DFT results

Task: estimate the HSE06 result for ordered Bi$_2$S$_{2.5}$Te$_{0.5}$ in C2/m.
Answer: E$_f$ -0.24 eV/atom

Q: What does HSE06+D3(BJ) give for HfPtS4 in P-3m1 (on the lattice of HfZrS4)?
A: The theoretical lowest direct band-gap energy E$_{dir}$ is 2.261 eV.

Task: estimate the HSE06 result for In$_2$Ga$_3$N$_4$Sb in Cm.
Answer: theoretical electronic band gap 0.00 eV

Q: What does PBEsol give for PbPt$_3$Ti$_3$Si$_2$ in Imm2?
A: The polycrystalline transverse sound velocity is 2.513 km/s and the Θ$_D$ (elastic) is 320.9 K.

Task: estimate the HSE06 result for HgCd$_3$Se$_2$STe in Cm.
Answer: highest Γ-point phonon frequency of the simulation cell 249.6 cm^-1 and energy relative to the composition-weighted average of Cd$_3$HgSe$_3$Te and Cd$_3$HgS$_3$Te in their Cm forms 0.394 meV atom⁻¹

Task: estimate the HSE06+D3(BJ) result for PtTiSe$_3$Te in P3m1.
Answer: density of states N(E) averaged over approximately E$_F$ ± 0.2 eV 0.246 states/eV per atom, arithmetic mean of the Voigt and Reuss shear moduli 34.33 GPa, modulus of elasticity (Hill average) 85.35 GPa, second-order elastic constant C$_{11}$ 137.9 GPa, second-order elastic constant C$_{12}$ 42.62 GPa and second-order elastic constant C$_{13}$ 29.98 GPa

Q: What does r2SCAN give for CoMnZrGe in F$\bar{4}$3m (-1.5% biaxial strain in the (001) plane)?
A: The frequency of the lowest Γ-point optical mode (negative values denote imaginary frequencies) is 195.3 cm^-1.

Task: estimate the B3PW91 result for RbNaZn2P2 in P4mm.
Answer: theoretical electronic band gap 1.64 eV

Q: What does HISS give for Sc$_6$Mg$_2$N in Fm$\bar{3}$m?
A: The density of states N(E) averaged over approximately E$_F$ ± 0.2 eV is 0.576 states/eV per atom, the arithmetic mean of the Voigt and Reuss shear moduli is 49.74 GPa, the modulus of elasticity (Hill average) is 119.3 GPa, the second-order elastic constant C$_{11}$ is 107.7 GPa, the second-order elastic constant C$_{12}$ is 45.51 GPa and the second-order elastic constant C$_{44}$ is 68.18 GPa.

Q: What does r2SCAN give for Mo$_2$ZrC in Cmmm (on the lattice of ZrTa2C)?
A: The density of states N(E) averaged over approximately E$_F$ ± 0.2 eV is 0.874 states/eV per atom, the average Fermi velocity is 3.123 10⁵ m/s, the ħω_p (directional average) is 4.294 eV and the direction-averaged ρλ is 10.30 10⁻¹⁶ Ω m².

Q: What does PBEsol give for V$_3$ZrC$_4$ in Pm$\bar{3}$m?
A: The crystallographic density D$_x$ is 6.197 g cm⁻³, the mean NN distance is 2.139 Å, the a-axis length is 4.278 Å and the mean distance d$_{avg}$ of the 6 nearest atoms from the Zr site is 2.139 Å.

Q: What does r²SCAN+D3(BJ) give for Pd$_2$CaSrO$_6$ in Amm2?
A: The cell volume per atom is 11.6 Å3/atom.

Q: What does LDA give for black P in Cmce (-0.75% uniaxial strain along [100])?
A: The frequency of the lowest Γ-point optical mode (negative values denote imaginary frequencies) is 109.5 cm^-1.

Q: What does B1WC give for Mg$_2$Na$_2$Si$_2$O$_7$ in P$\bar{3}$1m?
A: The theoretical lowest direct band-gap energy E$_{dir}$ is 5.694 eV.

Q: What does WC give for Mo$_2$BaK$_2$O$_8$ in R$\bar{3}$m?
A: The theoretical electronic band gap is 4.22 eV.

Q: What does GFN1-xTB (tight binding) give for SnZrNbWS$_8$ in P$\bar{1}$?
A: The bulk modulus B$_0$ is 31 GPa.

Q: What does HSE06 give for CsRbLi2S2 in P4mm?
A: The a-axis length is 4.428 Å, the c-axis lattice parameter is 7.676 Å, the crystallographic density D$_x$ is 3.270 g cm⁻³ and the mean NN distance is 2.817 Å.

Task: estimate the SCAN+rVV10 result for ZrHf$_2$SeTe$_5$ in P3m1.
Answer: cell volume per atom 29.8 Å3/atom

Q: What does r2SCAN give for ScYO$_4$ in Cm (at 3 GPa)?
A: The frequency of the lowest Γ-point optical mode (negative values denote imaginary frequencies) is 168.5 cm^-1.

Q: What does PBEsol give for Cd$_4$Mg$_2$S$_3$Se$_3$ in P2/m (remark: without LO-TO splitting)?
A: The top zone-centre optical mode is 287 cm^-1.

Q: What does MACE-MPA-0 (machine-learned potential) give for OsSrNa$_2$O$_6$ in Fm$\bar{3}$m (remark: without LO-TO splitting)?
A: The top zone-centre optical mode is 850 cm^-1.

Q: What does PBEsol give for InAu$_5$ in C2/m (remark: without LO-TO splitting)?
A: The top zone-centre optical mode is 148 cm^-1.

Q: What does LDA give for Nb2Ge3 in I4/mmm?
A: The cell volume per atom is 15.8 Å3/atom.

Q: What does LDA give for YClBr2 in C2/m?
A: The E$_f$ is -2.30 eV/atom.

Task: estimate the PBEsol result for YCoAl2 in Cmcm (+0.5% uniaxial strain along [100]).
Answer: density of states N(E) averaged over approximately E$_F$ ± 0.2 eV 0.770 states/eV per atom, E$_{strain}$ 0.139 meV atom⁻¹ and uniaxial tensile stress (negative in compression) 0.501 GPa

Task: estimate the HSE06 result for Ga$_2$FeMn in Fm$\bar{3}$m.
Answer: theoretical electronic band gap 0.00 eV

Task: estimate the SOGGA11 result for ZnHgSe2 in P3m1 (on the lattice of CdHgSe2) (remark: without LO-TO splitting).
Answer: top zone-centre optical mode 172 cm^-1

Task: estimate the r²SCAN+SOC result for ordered W$_{0.5}$Mo$_{0.5}$Si$_2$ in P4/nmm.
Answer: density of states N(E) averaged over approximately E$_F$ ± 0.4 eV 0.088 states/eV per atom

Q: What does PBEsol give for ScY$_3$C$_2$S$_2$ in P3m1 (remark: without LO-TO splitting)?
A: The top zone-centre optical mode is 552 cm^-1.

Task: estimate the HISS+SOC result for Al$_2$Au$_2$MgBa in P$\bar{3}$m1.
Answer: cell volume per atom 23.1 Å3/atom

Q: What does PET-OMAD-S (machine-learned potential) give for PbSi$_7$C$_8$ in F$\bar{4}$3m (remark: without LO-TO splitting)?
A: The top zone-centre optical mode is 815 cm^-1.

Q: What does HSEsol give for HgCd$_3$S$_2$Te$_2$ in P3m1?
A: The cell volume per atom is 29.2 Å3/atom.